* Pb2LaBiO6 in C2/m: SOGGA mean electron effective mass 0.48 electron masses
* monoclinic Y4SiO8 in C2/m: MACE-MPA-0 (machine-learned potential) lowest optical phonon at the zone centre (negative if imaginary) -416.3 cm⁻¹